compound; space group; theory; calculated spin-orbit-corrected G0W0 minimum direct gap [eV]; calculated G₀W₀+SOC gap difference Eg(direct) − Eg(fundamental) [eV]
rhombohedral barium lead chloride (BaPb4Cl10); R-3m; G0W0@r2SCAN (with r2SCAN's spin-orbit coupling added); 4.71; 0.05